DFT results

r2SCAN gives monoclinic Si [C2/m] (at 2 GPa) a distance from silicon to the furthest atom in its first coordination sphere of 2.396 angstrom and a (V − V_0)/V_0 of -2.141 %.